Simulation summary

formula  space group  theory  result
AuCo6La12  Im-3, #204  r²SCAN  Au 5d PDOS per atom integrated over occupied states 9.7; centre of gravity of the occupied Au 5d states with respect to the Fermi energy -4.21 eV
Fe3ScB2  P6/mmm, #191  r²SCAN  electric field gradient V_zz at Sc -0.42 ×10²¹ V/m²; η of the EFG at Sc 0.00; abs(C_Q) for Sc 2.24 MHz; highest Sc NQR frequency 0.481 MHz; electric field gradient V_zz at Fe -6.00 ×10²¹ V/m²; η of the EFG at Fe 0.14
Zn3Ca  Pnma, #62  r²SCAN  compression modulus 55 GPa
Cs2Zn3GeP4  C222  r²SCAN+rVV10  hole effective mass along c 0.43 m0; a-axis hole effective mass 0.46 m0; b-axis hole effective mass 2.7 m0
GaPSe2S2  C2, #5  r²SCAN+rVV10  elastic stiffness C46 -1.5 GPa
Sc3MgCo  P21/m  r²SCAN  mean Co spin magnetic moment including the spin polarization it induces 1.25 Bohr magnetons
NpCaNa2Br8  P2/m, #10  r²SCAN+U  average Bader volume of Na 10.0 Å³; average Bader volume of Ca 14.2 Å³; average Bader volume of Np 19.7 Å³; average Bader volume of Br 42.8 Å³
Ga2Cu9Y  I41/amd, #141  r²SCAN  average Bader volume of Y 15.4 Å³; average Bader volume of Cu 13.4 Å³; average Bader volume of Ga 13.5 Å³
Ga2MnNb  P4/mmm, #123  r²SCAN  modulus of rigidity (G) 72.7 GPa; elastic modulus (E) 184 GPa; Poisson's ratio σ 0.27; D_calc 7.76 g/cm³; bulk modulus B 132 GPa; elastic anisotropy (universal index) 0.53
Cu2MgLa  P63/mmc, #194  r²SCAN  minimum Mg–Cu interatomic distance 2.69 angstrom; minimum La–Cu interatomic distance 2.88 angstrom
ordered Ta0.5Nb0.5Co2  F-43m, #216  r²SCAN  electric field gradient V_zz at Ta 0.00 ×10²¹ V/m²; electric field gradient V_zz at Nb 0.00 ×10²¹ V/m²; electric field gradient V_zz at Co -3.76 ×10²¹ V/m²; η of the EFG at Co 0.00; abs(C_Q) for Co 38.2 MHz; highest Co NQR frequency 8.18 MHz
V5Si  Cmmm  r²SCAN  modulus of rigidity (G) 76.5 GPa; elastic modulus (E) 204 GPa; Poisson's ratio σ 0.33; D_calc 6.00 g/cm³; bulk modulus B 201 GPa; elastic anisotropy (universal index) 0.33